[AM05] In₂ZnIr (P6₃/mmc, hexagonal), neutral Neᵢ center, 32-atom supercell: electronic DOS in a window of about ±0.4 eV centered on the Fermi energy = 0.238 states/eV per atom
[hybrid DFT (HSE06)] Ag₂Au₃ (P4/m, tetragonal), neutral V_Au center (next to 4 Ag and 8 Au), 30-atom supercell: electronic DOS in a window of about ±0.4 eV centered on the Fermi energy = 0.230 states/eV per atom
[vdW-DF2] SnCa₂Te₃ (Immm, orthorhombic): volume per atom = 35.6 Å³ per atom
[hybrid DFT (HSE06)] Cs2CuAuCl2Br4 (I4/mmm), (100) surface, 11.2 Å film: avg. NN distance rNN = 2.620 Å, film thickness measured between the outermost atomic centers = 11.27 Å, minimum interatomic distance = 2.127 Å
[DFT (r2SCAN)] Ni₁₂Co₅Fe(100) (Cmmm, orthorhombic), d_slab = 10.4 Å: surface formation energy = 2.57 J m⁻²
[hybrid DFT (HSE06)] Pd6Cu3AgSb2 (Cm): volume per atom = 15.4 Å³ per atom
[DFT (PBEsol)] Sn₃Pt₂IrRu₃Ti₃ (Imm2, orthorhombic): B0 = 218 GPa
[DFT (PBEsol)] HgIn4As4Se (R3m), (11-20) surface, 4.3 Å film: calculated Eg (direct) = 1.630 eV
[DFT (r2SCAN)] CoMg₁₄Ge₁₃O₄₂ (R3, rhombohedral): largest on-site spin moment = 3.228 μ_B
[DFT (PBEsol)] ordered Zr₀.₈Ti₀.₂In (P4/mmm, tetragonal): electronic DOS in a window of about ±0.4 eV centered on the Fermi energy = 0.707 states/eV per atom
[HSE06+D3] ordered PtS₁.₅Se₀.₅ (P2/m, monoclinic), nanosheet, 2-layer-thick film: calculated Eg (direct) = 1.898 eV
[DFT (PBEsol)] Ni₅Co₃ (P2/m, monoclinic): electronic DOS in a window of about ±0.4 eV centered on the Fermi energy = 1.172 states/eV per atom, spin polarisation near the Fermi level = -65.73 %, largest on-site spin moment = 1.716 μ_B
[v2-sregTM] SrNiGa3 (I4mm): electronic DOS in a window of about ±0.2 eV centered on the Fermi energy = 0.503 states/eV per atom
[HISS] Sn₃Pd₂RhYLa₂, thin film exposing the (010) face, approximately 13 Å in thickness, {10-10}-oriented in the parent hexagonal frame, lutetium in place of the outermost lanthanum: E_vac − EF = 3.48 eV
[DFT (r2SCAN)] PdBaS₂(110) (Cmcm, orthorhombic), d_slab = 5.7 Å: calculated bandgap = 0.71 eV
[DFT (PBEsol)] Ti4Nb3Pd (Pmmm), neutral Ti-on-Nb antisite (8-fold site), 32-atom cell, from the pure elements: energy of formation = -0.08 eV
[hybrid DFT (HSE06)] Hg₂Ag₄SiGeSe₄Te₄ (C2, monoclinic): volume per atom = 29.3 Å³ per atom
[DFT (PBEsol)] Ti₂Hf₂CdMgO₁₀ (Cm, monoclinic): median optical transition energy E_med = 7.088 eV, energy relative to the composition-weighted average of MgHfTiO₅ and CdHfTiO₅ in their Cmc21 forms = 3.480 meV atom⁻¹
[hybrid DFT (HSE06)] KNa3H4S4 (P1): calculated bandgap = 4.17 eV
[DFT (PBEsol)] SnPb5S3TeSe2 (Cm): median optical transition energy E_med = 2.194 eV, energy relative to the composition-weighted average of SnPb₅S₃Te₃ and SnPb₅S₃Se₃ in their Cm forms = 0.123 meV atom⁻¹, mh* (harmonic average over directions) = 0.164 m_e
[DFT (PBEsol)] CoTi₄ (I4/m, tetragonal): electronic DOS in a window of about ±0.2 eV centered on the Fermi energy = 1.298 states/eV per atom, G_Hill = 51.83 GPa, isotropic Young's modulus in the Voigt–Reuss–Hill (VRH) scheme = 138.2 GPa, elastic stiffness coefficient c11 = 203.5 GPa, elastic stiffness coefficient c12 = 109.9 GPa, elastic stiffness coefficient c13 = 99.55 GPa
[DFT (r2SCAN)] ZnCuF₅ (C2/c, monoclinic) (remark: not the ground state): largest on-site spin moment = 1.232 μ_B
[DD-r2SCANH] Nb₆Mg₃O₁₁ (P-3m1, trigonal), Ca_Mg center (4-fold site), 1 out of 6: calculated max. energy gap near EF = 1.489 eV, calculated E_LUMO − E_HOMO = 1.489 eV
[PET-OMat-S (machine-learned potential)] BiNi₂Hf₂Sb (C2/m, monoclinic) (remark: doubtful: it includes the strain energy of another functional's geometry): energy relative to the composition-weighted average of HfNiBi and HfNiSb in their Pmma forms = -3.247 meV atom⁻¹
[SevenNet-l3i5 (machine-learned potential)] Ag8Cu (P-31m), (0001) surface, 13.9 Å film: surface formation energy = 0.66 J m⁻²
[DFT (LDA)] Al₅GaCo₆(010) (Cmmm, orthorhombic), d_slab = 18.0 Å (remark: doubtful: it includes the strain energy of another functional's geometry): surface formation energy = 2.48 J m⁻²
[DFT (r2SCAN)] Sn₄AuIr(101) (P4/mmm, tetragonal), d_slab = 15.0 Å: E_vac − EF = 4.27 eV
[DFT (r2SCAN)] CuAgCs₂Br₅Cl (I4mm, tetragonal) (remark: doubtful: the gap is so narrow that the bands may be crossed or inverted): calculated bandgap = 0.11 eV
[TM] Hf₂MgC(11-20) (R-3m, rhombohedral), d_slab = 9.8 Å: E_vac − EF = 3.41 eV
[PET-OMat-S (machine-learned potential)] Ir2Co4Ni (Imm2): volume per atom = 11.9 Å³ per atom
[hybrid DFT (HSE06)] ThLa₂CaN₄(100) (I4/mmm, tetragonal), d_slab = 7.7 Å: valence band maximum below the vacuum level = 3.30 eV
[hybrid DFT (HSE06)] Zn₂CdMgSe₄ (Pmm2, orthorhombic), neutral Seᵢ center, 32-atom supercell: max. displacement of host atoms = 1.208 Å